We ran rev-vdW-DF2 with HSE06 band edges on the P_Cd defect in zinc-blende CdS (chemical potentials referenced to the elemental phases) (remark: not checked against measurements) and found that its formation energy with Fermi level in mid gap is 2.33 eV and its most stable charge with Fermi level in mid gap is 1 e.
When the H_N defect in ScAl7N8 (Cm, no. 8) (at the 4b lattice site of an ordered alloy, with 3 aluminum and 1 scandium neighbours averaging 1.91 Å from the site, atoms exchanged with the pure elemental phases) is calculated with rev-vdW-DF2 with HSE06 band edges (remark: not checked against measurements), the formation energy with Fermi level in mid gap is 4.08 eV and the most stable charge with Fermi level in mid gap is 2 e.
We ran r2SCAN with HSE06 band edges + a polaron self-interaction correction on the Ag_Al defect in B3 AlAs (chemical potentials referenced to the elemental phases) (remark: not checked against measurements) and found that its formation energy with Fermi level in mid gap is 2.88 eV and its most stable charge with Fermi level in mid gap is -1 e.
When the Cl_O defect in β-Ga2O3 (4i site, CN = 3 (Ga), d_avg = 1.91 Å, each μ equal to that of the pure element) is calculated with r2SCAN with HSE06 band edges (remark: not converged with the cell's size; not checked against measurements), the formation energy with Fermi level in mid gap is 1.74 eV and the most stable charge with Fermi level in mid gap is 1 e.
When interstitial F in wurtzite BeO (P63mc) (with the pure elements as reservoirs) is calculated with DFT-HSE06 (remark: a lower state may be missing; not checked against measurements), the formation energy with Fermi level in mid gap is 2.09 eV, the most stable charge with Fermi level in mid gap is -1 e, the formation energy with Fermi level at valence band top (charge +1) is 0.27 eV and the formation energy with Fermi level at valence band top (charge -1) is 6.87 eV.
When the Cl_i defect in polar orthorhombic ZrO2 (chemical potentials referenced to the elemental phases) is calculated with rev-vdW-DF2 with HSE06 band edges (remark: a lower state may be missing; the guest may have taken a host atom's site; not checked against measurements), the formation energy with Fermi level in mid gap is 3.10 eV and the most stable charge with Fermi level in mid gap is -1 e.
We ran r2SCAN with HSE06 band edges on interstitial Ru in HfO2 (Pca21) (in the growth that favours it most, with chemical potentials relative to the elements of 0 eV for Ru) (remark: a lower state may be missing; not checked against measurements) and found that its formation energy with Fermi level in mid gap is 5.29 eV.
When the W_Si defect in sinoite (Si2ON2) (chemical potentials referenced to the elemental phases) is calculated with r2SCAN with HSE06 band edges (remark: not checked against measurements), the formation energy with Fermi level in mid gap is 5.28 eV and the most stable charge with Fermi level in mid gap is 0.00 e.
When the Mg_Cu defect in Cu2O (Pn-3m, no. 224) (chemical potentials referenced to the elemental phases) is calculated with rev-vdW-DF2 with HSE06 band edges (remark: not checked against measurements), the formation energy with Fermi level in mid gap is -1.76 eV and the most stable charge with Fermi level in mid gap is 1 e.
When the B_i defect in 2H-AlN (chemical potentials referenced to the elemental phases) is calculated with r2SCAN with HSE06 band edges (remark: a lower state may be missing; not checked against measurements), the formation energy with Fermi level in mid gap is 5.27 eV and the most stable charge with Fermi level in mid gap is 1 e.
When the Cl_i defect in sphalerite ZnSe (chemical potentials referenced to the elemental phases) is calculated with r2SCAN with HSE06 band edges (remark: a lower state may be missing; not checked against measurements), the formation energy with Fermi level in mid gap is 1.76 eV and the most stable charge with Fermi level in mid gap is 1 e.
We ran rev-vdW-DF2 with HSE06 band edges on the Zr_B defect in hexagonal BN (chemical potentials referenced to the elemental phases) (remark: not converged with the cell's size; not checked against measurements) and found that its formation energy with Fermi level in mid gap is 3.73 eV and its most stable charge with Fermi level in mid gap is 1 e.